Calculated properties

Crystal & Symmetry & System & Method & Remark & Result \\
\hline
BHf₄N₃ & Pm3̄m & - & r²SCAN & - & density 13.17 g/cm³; energy above competing phases 0 meV/atom; cohesive energy 7.47 eV/atom; states at Fermi level 0.26 per eV per atom \\
CaIrCu & Imma & - & r²SCAN & - & formation energy -0.38 eV per atom \\
Ba16PO15 & Im-3m & - & r2SCAN0 & - & calculated band gap 2.21 eV \\
C₅H₄O₂N₄ & P1̄ & - & r2SCAN+rVV10 & - & shear modulus 5 GPa; Young's modulus 14 GPa \\
O₆ReSb & R3̄ & (011̄2) surface, on: anion & r²SCAN & - & adsorption energy of H on an anion -0.72 eV \\
Ag₂GeHgSe₂Te₂ & C2 & point defect Liᵢ & the study of a defect (r2SCAN+rVV10, against HSE06's band edges) & - & defect's formation energy in mid-gap, under the growth that favours it 0.41 eV; interstitial's formation energy in mid-gap, from its element -1.63 eV \\
BiInS₃ & Cmc2₁ & (010) surface & the study of adsorption in HSE06+D4 (starting from r2SCAN+rVV10's structures) & - & adsorption energy of H by HSE06+D4 1.15 eV \\
Na₂O₄PtZn & P2/m & - & r²SCAN & no self-trapped carrier was found & hole self-trapping energy 0.00 eV \\
Sc2(CN2)3 & R-3c & - & r2SCAN+rVV10 & - & net magnetic moment 0.00 μB per atom \\
C₂SiV₅ & I4/mcm & neutral point defect v_C & r²SCAN & - & change of the net moment by a vacancy 0.00 μB \\
Ag4Ge & I4/m & (121) surface & RPBE & - & adsorption energy of H by RPBE 0.28 eV \\
La₃₆NbO₇₂W₅ & P1̄ & - & GGA-PBEsol & - & formation energy -3.30 eV per atom \\